* Lu4Pd3PtP4 [Fmm2]: r2SCAN mean distance from Pd to its 3 nearest neighbours 2.353 Å